DFT results

Task: estimate the r²SCAN result for monoclinic La2AcNpO8 (space group C2/c, No. 15).
Answer: density 7.91 g/cm³, energy above competing phases -15 meV/atom and cohesive energy 6.65 eV/atom

Q: What does r²SCAN give for TiBeB4 (space group P6/mmm)?
A: The density is 3.48 g/cm³, the cohesive energy is 5.93 eV/atom and the states at Fermi level is 0.137 per eV per atom.

Q: What does r²SCAN give for orthorhombic SrCaHgSbAs (space group Cmc21, No. 36)?
A: The density is 5.89 g/cm³, the energy above competing phases is 34 meV/atom and the cohesive energy is 2.92 eV/atom.

Q: What does r2SCAN+rVV10 give for tetragonal BiF4 (space group I4/mmm, No. 139)?
A: The density is 6.51 g/cm³, the energy above competing phases is 110 meV/atom, the cohesive energy is 3.36 eV/atom and the states at Fermi level is 0.24 per eV per atom.

Q: What does r²SCAN give for Mg3Pt4Sb4 (space group P-43m)?
A: The density is 9.18 g/cm³, the energy above competing phases is 108 meV/atom, the cohesive energy is 4.09 eV/atom and the states at Fermi level is 0.52 per eV per atom.

Q: What does r²SCAN give for trigonal Ca4Ge3Si2O14 (space group P321, No. 150)?
A: The density is 3.78 g/cm³, the energy above competing phases is 72 meV/atom and the cohesive energy is 5.70 eV/atom.

Task: estimate the r²SCAN result for trigonal Te4S (space group P3221, No. 154).
Answer: density 5.27 g/cm³, energy above competing phases 23 meV/atom and cohesive energy 2.38 eV/atom

Task: estimate the r²SCAN result for trigonal Sr2MgH6 (space group P-3m1, No. 164).
Answer: density 3.15 g/cm³, energy above competing phases 5 meV/atom and cohesive energy 2.69 eV/atom

Q: What does GGA-PBE give for cubic TiMoReAl (space group F-43m, No. 216)?
A: The density is 9.79 g/cm³, the energy above competing phases is 257 meV/atom, the cohesive energy is 5.79 eV/atom and the states at Fermi level is 1.30 per eV per atom.

Task: estimate the r2SCAN+rVV10 result for trigonal Sn2Sb2Te2Se3 (space group P-3m1, No. 164).
Answer: density 6.16 g/cm³, energy above competing phases 15 meV/atom, cohesive energy 3.15 eV/atom and states at Fermi level 0.00 per eV per atom

Q: What does r2SCAN+rVV10 give for Ag2ZnTiS4 (space group I-4)?
A: The density is 4.42 g/cm³, the energy above competing phases is 43 meV/atom and the cohesive energy is 3.96 eV/atom.

Q: What does r²SCAN give for Li2TlPb (space group Fm-3m)?
A: The density is 8.29 g/cm³, the energy above competing phases is 1 meV/atom, the cohesive energy is 2.30 eV/atom and the states at Fermi level is 0.35 per eV per atom.

Task: estimate the r²SCAN result for orthorhombic LuGaSiO5 (space group Pbam, No. 55).
Answer: density 7.20 g/cm³, energy above competing phases 87 meV/atom and cohesive energy 6.22 eV/atom

Task: estimate the r²SCAN result for rhombohedral Sr2Cu2Se (space group R-3m, No. 166).
Answer: density 4.95 g/cm³, energy above competing phases 89 meV/atom, cohesive energy 3.68 eV/atom and states at Fermi level 0.31 per eV per atom

Task: estimate the r²SCAN result for rhombohedral YAuO2 (space group R-3m, No. 166).
Answer: density 8.00 g/cm³, energy above competing phases 60 meV/atom and cohesive energy 5.75 eV/atom

Task: estimate the r²SCAN result for monoclinic KMg4(BO3)3 (space group P2/c, No. 13).
Answer: density 2.26 g/cm³, energy above competing phases 82 meV/atom and cohesive energy 5.76 eV/atom